DFT results

PbCdF$_4$ (C2/m), lattice parameters set to PbCuF$_4$ values
functional: LAK
m$_h$* (harmonic average over directions): 3.922 m_0

Ag$_2$ZnSiSeTe$_3$ (Cm)
functional: TASK
m$_h$* (harmonic average over directions): 0.310 m_0

C$_2$HgN$_2$Se$_2$ (P2$_1$/c)
functional: HSE06+D3(BJ)
m$_h$* (harmonic average over directions): 1.140 m_0

CsMg$_3$ZnPAs$_2$ (Pmm2)
functional: TPSS
m$_h$* (harmonic average over directions): 0.407 m_0

pyrite-type SiN$_2$
functional: GFN1-xTB (tight binding)
m$_h$* (harmonic average over directions): 1.216 m_0

ScTlF$_6$ (R$\bar{3}$), lattice parameters set to InTlF$_6$ values
functional: r²SCAN
remark: doubtful
m$_h$* (harmonic average over directions): 5.636 m_0

BaSr$_2$ZnTe$_4$ (P2/m)
functional: WC
m$_h$* (harmonic average over directions): 0.213 m_0

GaSeS (Pmna)
functional: PBEsol
remark: doubtful: it relaxed to a cell whose proportions differ from the given one's by over 8%
m$_h$* (harmonic average over directions): 0.640 m_0

YTiTaO$_6$ (P$\bar{3}$1c)
functional: vdW-DF-cx
remark: doubtful
m$_h$* (harmonic average over directions): 1.727 m_0

RbFeF$_6$ (R$\bar{3}$)
functional: HSE06
m$_h$* (harmonic average over directions): 4.361 m_0
largest single-site spin moment (m$_{max}$): 2.755 μB

CuMnO2 (P-1), +1% biaxial strain in the (001) plane
functional: PBEsol
remark: doubtful
m$_h$* (harmonic average over directions): 2.532 m_0

HfTiSn$_2$S$_8$ (P3m1)
functional: LDA
m$_h$* (harmonic average over directions): 1.146 m_0

HfO$_2$ (Pbca)
functional: vdW-DF3-opt1
m$_h$* (harmonic average over directions): 1.699 m_0

KAlSTe (I2$_1$2$_1$2$_1$)
functional: HSE06
remark: doubtful
m$_h$* (harmonic average over directions): 0.703 m_0

Cs$_2$SiS$_3$ (C2/m), [100] axis strained uniaxially by +1%
functional: EV93
remark: doubtful
m$_h$* (harmonic average over directions): 2.854 m_0

CaS$_2$ (Pna2$_1$)
functional: mBJ
remark: doubtful
m$_h$* (harmonic average over directions): 0.909 m_0

MgB$_2$GeO$_6$ (R$\bar{3}$), strained +4.5% in shear between [1$\bar{1}$00] and [0001]
functional: LDA
m$_h$* (harmonic average over directions): 1.540 m_0
energy relative to the unstrained structure: 4.347 meV atom⁻¹
shear stress σ$_s$: 3.607 GPa

ScPS$_4$ (P$\bar{1}$), -2.25% (001) biaxial strain
functional: LDA
m$_h$* (harmonic average over directions): 1.146 m_0

C$_{10}$H$_{22}$ (P$\bar{1}$)
functional: r2SCAN+D3(BJ)
remark: doubtful
m$_h$* (harmonic average over directions): 2.725 m_0

Y$_2$CdS$_4$ (Fd$\bar{3}$m), lattice parameters set to Sc$_2$CdS$_4$ values
functional: LDA
m$_h$* (harmonic average over directions): 0.412 m_0

Zn$_5$S$_3$Se$_2$ (R3m), [0001] axis strained uniaxially by -2.25%
functional: vdW-DF2
m$_h$* (harmonic average over directions): 0.346 m_0
energy relative to the unstrained structure: 3.385 meV atom⁻¹
uniaxial stress (tension positive): -2.033 GPa

Cu$_2$MnSiSSe$_3$ (Cm)
functional: TASK
m$_h$* (harmonic average over directions): 0.507 m_0
largest single-site spin moment (m$_{max}$): 4.498 μB

MgTiS$_3$ (C2/c)
functional: PBEsol
remark: doubtful
m$_h$* (harmonic average over directions): 1.788 m_0

Be$_2$Mg$_3$Se$_2$Te$_3$ (R3m), +2% (0001) biaxial strain
functional: r²SCAN
m$_h$* (harmonic average over directions): 0.511 m_0
energy relative to the unstrained structure: 5.616 meV atom⁻¹
direction-averaged in-plane stress σ$_{ip}$ (positive for tension): 1.662 GPa

SnCd$_4$S$_3$Se$_2$ (R3m)
functional: PBEsol
m$_h$* (harmonic average over directions): 0.370 m_0

Rb2KCu3Bi2 (R-3m)
functional: r2SCAN+D3(BJ)
m$_h$* (harmonic average over directions): 0.700 m_0

BiInO3 (Pna21), +1.6% uniaxial strain along [010]
functional: PBEsol
remark: doubtful
m$_h$* (harmonic average over directions): 2.938 m_0

C$_2$H$_6$S$_2$ (P2$_1$2$_1$2$_1$)
functional: PBEsol+D3
m$_h$* (harmonic average over directions): 3.836 m_0

orthorhombic BeSiN$_2$, -0.75% (001) biaxial strain
functional: PBEsol
m$_h$* (harmonic average over directions): 1.023 m_0
energy relative to the unstrained structure: 1.812 meV atom⁻¹
direction-averaged in-plane stress σ$_{ip}$ (positive for tension): -4.503 GPa

CsMg$_2$Cd$_2$As$_3$ (P$\bar{4}$m2)
functional: rSCAN
m$_h$* (harmonic average over directions): 0.444 m_0

NaLuTe$_2$ (P6$_3$/mmc)
functional: r²SCAN
m$_h$* (harmonic average over directions): 0.339 m_0
modulus of rigidity (Hill average): 15.07 GPa
isotropic Young's modulus in the Voigt–Reuss–Hill (VRH) scheme: 39.30 GPa
C$_{11}$: 69.76 GPa
C$_{12}$: 19.00 GPa

Ag$_2$ClI (P3m1)
functional: LDA
m$_h$* (harmonic average over directions): 0.472 m_0